PBEsol predicts that RbAg2I3 [Cmcm] has an electron band mass of 0.25 m_0.